Simulation summary

Be3 Ni1 Pt2(01-11) surface (space group P-3m1) by r2SCAN → work function 4.51 eV
CuHg (space group P4/nmm), (101) surface by r2SCAN → work function 4.11 eV
monoclinic Ta6S(100) surface by r2SCAN → work function 3.82 eV
Ge3 Ni4 Si1(102) surface (space group P21/m), spin-paired calculation by r2SCAN → work function 4.98 eV
Ni7 Pd1 Si8(02-1) surface (space group P-1), spin-paired calculation by r2SCAN → work function 4.93 eV
Ge1 Ni1 Zr1(201) surface (space group Pnma), spin-paired calculation by r2SCAN → work function 3.80 eV
LaNi4Si (space group Cmmm), (130) surface, no spin by r2SCAN → work function 3.91 eV
B4 Mn1 Re1(011) surface (space group Pmma) by r2SCAN → work function 4.65 eV
Mo4 Ta3 W5(111) surface (space group C2/m) by PBEsol → work function 4.40 eV
Cs1 Te3 Y2(01-12) surface (space group P-3m1) by r2SCAN+rVV10 → work function 2.85 eV
Cd1 Hf1(0001) surface (space group P-3m1) by r2SCAN → work function 4.54 eV
Se4 Te4 Y5(001) surface (space group C2/m) by r2SCAN+rVV10 → work function 6.85 eV
N4 Sr1 Th3(01-15) surface (space group R-3m) by r2SCAN → work function 2.41 eV
Cd4 Ni1 Ti4(001) surface (space group I4/mmm) by r2SCAN → work function 4.21 eV
Ni1 Zr3(012) surface (space group Pnma), spin-paired calculation by r2SCAN → work function 3.41 eV
Co3 Cu1 V1(0001) surface (space group R-3m) by r2SCAN → work function 4.97 eV
Hf1 Os1 Re3 Y1(11-20) surface (space group P63mc) by r2SCAN → work function 4.05 eV
Ti2CoAl3 (space group P4/mmm), (110) surface by r2SCAN → work function 4.29 eV
Ga2 Pt1 Zr1(112) surface (space group Cmcm) by r2SCAN → work function 4.24 eV
CaYPt (space group Pnma), (001) surface by r2SCAN → work function 2.87 eV
delta′-LiAl3(221) surface by r2SCAN → work function 3.99 eV
Re1 Si4 Ti1(111) surface (space group P4/mmm) by r2SCAN → work function 3.92 eV
Hf6 N9 Rb2(0001) surface (space group R-3) by r2SCAN → work function 1.18 eV
Al10 Fe4 Ni5(0001) surface (space group R-3m) by r2SCAN → work function 4.22 eV